Computed values

Compound; Symmetry; System; Functional; Remark; Surface energy per unit area [J/m^2]
Hf2TaRu; P4/mmm; (110) surface, 4.5 Å film; r2SCAN meta-GGA; -; 2.01
Zr3ZnIn2; P4/mmm; (110) surface, 8.7 Å film; HISS; doubtful: it includes the strain energy of another functional's geometry; 1.58
(0001)-oriented CoMg2Sn surface; P63/mmc, #194; 8.6 Å film; r2SCAN meta-GGA; -; 0.88
(100)-oriented Ba3IrO7 surface; P4/mbm, #127; 11.6 Å film; DFT-LDA; doubtful: it includes the strain energy of another functional's geometry; 0.66
Y5PdIn4; P4/mmm; (101) surface, 6.9 Å film; r2SCAN meta-GGA; -; 1.15
VCo3; Pm-3m; (311) surface, 4.2 Å film; MEAM (force field); -; 2.32
(110)-oriented Sb4V5 surface; I4/m, #87; 13.8 Å film; optPBE-vdW; doubtful: it includes the strain energy of another functional's geometry; 0.63
InGaP2; Cm; (010) surface, 10.0 Å film; DFT-LDA; doubtful: it includes the strain energy of another functional's geometry; 0.85